{"formula": "Fe3Mo2Ge", "sg": "R-3m, No. 166", "xc": "r²SCAN", "modulus of rigidity (G) [GPa]": 111, "modulus of elasticity in tension [GPa]": 283, "Poisson's ratio (μ)": 0.27, "ρ [g/cm^3]": 9.07, "bulk modulus (K) [GPa]": 206, "universal anisotropy": 0.05}
{"formula": "Cu2GeTeSe2", "sg": "Imm2, No. 44", "xc": "r²SCAN", "modulus of rigidity (G) [GPa]": 28.9, "modulus of elasticity in tension [GPa]": 75.3, "Poisson's ratio (μ)": 0.30, "ρ [g/cm^3]": 5.79, "bulk modulus (K) [GPa]": 63.1, "universal anisotropy": 0.76}
{"formula": "AlCo4Y4", "sg": "C2/m, No. 12", "xc": "r²SCAN", "modulus of rigidity (G) [GPa]": 26.3, "modulus of elasticity in tension [GPa]": 70.7, "Poisson's ratio (μ)": 0.35, "ρ [g/cm^3]": 5.77, "bulk modulus (K) [GPa]": 74.6, "universal anisotropy": 0.37}
{"formula": "C14 Laves phase Na2Cs", "sg": "P63/mmc, No. 194", "xc": "r²SCAN", "modulus of rigidity (G) [GPa]": 2.3, "modulus of elasticity in tension [GPa]": 5.8, "Poisson's ratio (μ)": 0.28, "ρ [g/cm^3]": 1.69, "bulk modulus (K) [GPa]": 4.4, "universal anisotropy": 0.00}
{"formula": "Ag2Mg10La", "sg": "Fmmm, No. 69", "xc": "r²SCAN", "modulus of rigidity (G) [GPa]": 26.8, "modulus of elasticity in tension [GPa]": 67.5, "Poisson's ratio (μ)": 0.26, "ρ [g/cm^3]": 3.37, "bulk modulus (K) [GPa]": 46.6, "universal anisotropy": 0.50}
{"formula": "HfTaC", "sg": "Pnma", "xc": "r²SCAN", "modulus of rigidity (G) [GPa]": 133, "modulus of elasticity in tension [GPa]": 330, "Poisson's ratio (μ)": 0.24, "ρ [g/cm^3]": 13.8, "bulk modulus (K) [GPa]": 212, "universal anisotropy": 0.11}
{"formula": "RuRbF6", "sg": "R-3m, No. 166", "xc": "r²SCAN", "modulus of rigidity (G) [GPa]": 8.4, "modulus of elasticity in tension [GPa]": 22.0, "Poisson's ratio (μ)": 0.31, "ρ [g/cm^3]": 3.85, "bulk modulus (K) [GPa]": 19.1, "universal anisotropy": 2.2}
{"formula": "CrZnO3", "sg": "C2/c, No. 15", "xc": "r2SCAN+U", "modulus of rigidity (G) [GPa]": 58.1, "modulus of elasticity in tension [GPa]": 157, "Poisson's ratio (μ)": 0.35, "ρ [g/cm^3]": 5.21, "bulk modulus (K) [GPa]": 175, "universal anisotropy": 1.3}
{"formula": "Nb3SrSe6", "sg": "P63/mcm, No. 193", "xc": "r2SCAN+rVV10", "modulus of rigidity (G) [GPa]": 34.7, "modulus of elasticity in tension [GPa]": 86.8, "Poisson's ratio (μ)": 0.25, "ρ [g/cm^3]": 5.64, "bulk modulus (K) [GPa]": 56.2, "universal anisotropy": 0.61}
{"formula": "Ta4Mn2Zn3O16", "sg": "P1, No. 1", "xc": "r2SCAN+U", "modulus of rigidity (G) [GPa]": 44.4, "modulus of elasticity in tension [GPa]": 119, "Poisson's ratio (μ)": 0.34, "ρ [g/cm^3]": 7.41, "bulk modulus (K) [GPa]": 118, "universal anisotropy": 2.2}
{"formula": "Ga4La", "sg": "I4/mmm, No. 139", "xc": "r²SCAN", "modulus of rigidity (G) [GPa]": 21.4, "modulus of elasticity in tension [GPa]": 58.4, "Poisson's ratio (μ)": 0.37, "ρ [g/cm^3]": 6.78, "bulk modulus (K) [GPa]": 72.2, "universal anisotropy": 14}
{"formula": "RuLa4Ge", "sg": "C2/c, No. 15", "xc": "r²SCAN", "modulus of rigidity (G) [GPa]": 19.2, "modulus of elasticity in tension [GPa]": 48.9, "Poisson's ratio (μ)": 0.27, "ρ [g/cm^3]": 6.79, "bulk modulus (K) [GPa]": 34.4, "universal anisotropy": 0.64}
{"formula": "PbP7", "sg": "P21/c, No. 14", "xc": "r²SCAN", "modulus of rigidity (G) [GPa]": 23.2, "modulus of elasticity in tension [GPa]": 56.6, "Poisson's ratio (μ)": 0.22, "ρ [g/cm^3]": 3.91, "bulk modulus (K) [GPa]": 30.6, "universal anisotropy": 1.6}
{"formula": "AgCu3Sr2As4", "sg": "P-4m2, No. 115", "xc": "r²SCAN", "modulus of rigidity (G) [GPa]": 31.5, "modulus of elasticity in tension [GPa]": 83.5, "Poisson's ratio (μ)": 0.32, "ρ [g/cm^3]": 6.60, "bulk modulus (K) [GPa]": 79.0, "universal anisotropy": 0.37}
{"formula": "VCr2S4", "sg": "Cm, No. 8", "xc": "r²SCAN", "modulus of rigidity (G) [GPa]": 55.8, "modulus of elasticity in tension [GPa]": 137, "Poisson's ratio (μ)": 0.22, "ρ [g/cm^3]": 4.06, "bulk modulus (K) [GPa]": 81.8, "universal anisotropy": 0.33}
{"formula": "antifluorite Rh2P", "expt.": "density = 9.367 g/cm³ (x-ray)", "xc": "r²SCAN", "modulus of rigidity (G) [GPa]": 92.8, "modulus of elasticity in tension [GPa]": 247, "Poisson's ratio (μ)": 0.33, "ρ [g/cm^3]": 9.42, "bulk modulus (K) [GPa]": 247, "universal anisotropy": 2.4}
{"formula": "InRh5Y4", "sg": "P4/mmm, No. 123", "xc": "r²SCAN", "modulus of rigidity (G) [GPa]": 38.2, "modulus of elasticity in tension [GPa]": 104, "Poisson's ratio (μ)": 0.36, "ρ [g/cm^3]": 8.51, "bulk modulus (K) [GPa]": 124, "universal anisotropy": 0.78}
{"formula": "Zn6AuTi", "sg": "P4/mmm, No. 123", "xc": "r²SCAN", "modulus of rigidity (G) [GPa]": 47.3, "modulus of elasticity in tension [GPa]": 125, "Poisson's ratio (μ)": 0.32, "ρ [g/cm^3]": 9.01, "bulk modulus (K) [GPa]": 115, "universal anisotropy": 0.94}
{"formula": "AgZn2AlO4", "sg": "I-42m", "xc": "r²SCAN", "modulus of rigidity (G) [GPa]": 33.2, "modulus of elasticity in tension [GPa]": 92.4, "Poisson's ratio (μ)": 0.39, "ρ [g/cm^3]": 5.65, "bulk modulus (K) [GPa]": 137, "universal anisotropy": 1.1}
{"formula": "ordered BaZnGe0.5Si0.5", "sg": "P-6m2, No. 187", "xc": "r²SCAN", "modulus of rigidity (G) [GPa]": 33.9, "modulus of elasticity in tension [GPa]": 82.0, "Poisson's ratio (μ)": 0.21, "ρ [g/cm^3]": 5.14, "bulk modulus (K) [GPa]": 46.8, "universal anisotropy": 0.11}
{"formula": "CuPd2Y4", "sg": "R-3m, No. 166", "xc": "r²SCAN", "modulus of rigidity (G) [GPa]": 24.5, "modulus of elasticity in tension [GPa]": 66.2, "Poisson's ratio (μ)": 0.35, "ρ [g/cm^3]": 6.29, "bulk modulus (K) [GPa]": 72.8, "universal anisotropy": 0.87}
{"formula": "Sn2CaBa2", "sg": "C2/m, No. 12", "xc": "r²SCAN", "modulus of rigidity (G) [GPa]": 17.4, "modulus of elasticity in tension [GPa]": 43.1, "Poisson's ratio (μ)": 0.24, "ρ [g/cm^3]": 4.65, "bulk modulus (K) [GPa]": 25.8, "universal anisotropy": 0.93}
{"formula": "La2SiO4CN2", "sg": "P-1, No. 2", "xc": "r²SCAN", "modulus of rigidity (G) [GPa]": 41.0, "modulus of elasticity in tension [GPa]": 107, "Poisson's ratio (μ)": 0.31, "ρ [g/cm^3]": 4.83, "bulk modulus (K) [GPa]": 80.3, "universal anisotropy": 2.1}
{"formula": "Ag2ScSi2", "sg": "I4/mmm, No. 139", "xc": "r²SCAN", "modulus of rigidity (G) [GPa]": 43.5, "modulus of elasticity in tension [GPa]": 115, "Poisson's ratio (μ)": 0.32, "ρ [g/cm^3]": 6.04, "bulk modulus (K) [GPa]": 109, "universal anisotropy": 0.23}
{"formula": "KNaMg2Si4O10F2", "sg": "C2/m", "xc": "r²SCAN", "modulus of rigidity (G) [GPa]": 28.6, "modulus of elasticity in tension [GPa]": 75.9, "Poisson's ratio (μ)": 0.33, "ρ [g/cm^3]": 2.90, "bulk modulus (K) [GPa]": 56.1, "universal anisotropy": 20}
{"formula": "Mg9La2Ba", "sg": "R-3m, No. 166", "xc": "r²SCAN", "modulus of rigidity (G) [GPa]": 18.3, "modulus of elasticity in tension [GPa]": 46.2, "Poisson's ratio (μ)": 0.26, "ρ [g/cm^3]": 3.04, "bulk modulus (K) [GPa]": 32.6, "universal anisotropy": 0.13}
{"formula": "FeSbSe", "sg": "P21/c, No. 14", "expt.": "density = 7.65 g/cm³ (arsenopyrite type, 298 K, X-ray density)", "xc": "r²SCAN", "modulus of rigidity (G) [GPa]": 93.7, "modulus of elasticity in tension [GPa]": 222, "Poisson's ratio (μ)": 0.18, "ρ [g/cm^3]": 7.90, "bulk modulus (K) [GPa]": 117, "universal anisotropy": 0.24}
{"formula": "TaFeAs", "sg": "F-43m", "xc": "r²SCAN", "modulus of rigidity (G) [GPa]": 110, "modulus of elasticity in tension [GPa]": 281, "Poisson's ratio (μ)": 0.28, "ρ [g/cm^3]": 11.4, "bulk modulus (K) [GPa]": 213, "universal anisotropy": 0.01}
{"formula": "AuPd2AgF8", "sg": "P-1, No. 2", "xc": "r2SCAN+rVV10", "modulus of rigidity (G) [GPa]": 17.7, "modulus of elasticity in tension [GPa]": 48.3, "Poisson's ratio (μ)": 0.36, "ρ [g/cm^3]": 6.71, "bulk modulus (K) [GPa]": 51.7, "universal anisotropy": 2.1}
{"formula": "RhMgSr2", "sg": "R3m, No. 160", "xc": "r2SCAN+rVV10", "modulus of rigidity (G) [GPa]": 7.4, "modulus of elasticity in tension [GPa]": 20.0, "Poisson's ratio (μ)": 0.35, "ρ [g/cm^3]": 3.64, "bulk modulus (K) [GPa]": 19.4, "universal anisotropy": 1.4}
{"formula": "Cu3Pd4Ge2", "sg": "C2/m, No. 12", "xc": "r²SCAN", "modulus of rigidity (G) [GPa]": 48.7, "modulus of elasticity in tension [GPa]": 133, "Poisson's ratio (μ)": 0.37, "ρ [g/cm^3]": 10.3, "bulk modulus (K) [GPa]": 164, "universal anisotropy": 1.6}
{"formula": "RuLa3Te", "sg": "Pnma, No. 62", "xc": "r2SCAN+rVV10", "modulus of rigidity (G) [GPa]": 21.3, "modulus of elasticity in tension [GPa]": 54.8, "Poisson's ratio (μ)": 0.28, "ρ [g/cm^3]": 7.11, "bulk modulus (K) [GPa]": 41.9, "universal anisotropy": 0.64}